Calculated properties

With HSE06@PBE, we obtain for Na₂BaMgP₂O₈ [P3̄, no. 147] a calculated E_g^dir of 7.072 eV.